DFT results

With r²SCAN+rVV10, we obtain for the reaction B-N + NH3 → B-NH2 + H-N of one molecule with one B-N bond in amorphous SiBCN with 8 at.% H (Si28B24N54C8H10 model) (at one 1.51 Å bond picked for a low product, with the attacked B bonded to 3 N, and the leaving N to 1 B and 2 Si at angles of 96° and 105° to the bond, with the molecule beside it, before it reacts) (remark: the glass is a bond-switching model) a Bader atomic charge Q of the attacked boron centre of 2.26 e, a partial charge (Bader) on the leaving N of -2.31 e, a Bader charge on the N atom of the molecule of -1.22 e and a net Bader charge on the transferring H of 0.41 e.

With r²SCAN+rVV10, we obtain for the reaction B-O + HCl → B-Cl + H-O of one molecule with one B-O bond in borophosphosilicate glass with three B and two P to 14 Si (modelled as Si28B6P4O75) (at one 1.36 Å bond picked as typical, with the attacked B bonded to 3 O, and the leaving O to 1 B and 1 Si at an angle of 137° to the bond, before the molecule comes) (remark: the glass is a bond-switching model) a Bader atomic charge Q of the attacked boron centre of 2.44 e and a partial charge (Bader) on the leaving O of -1.62 e.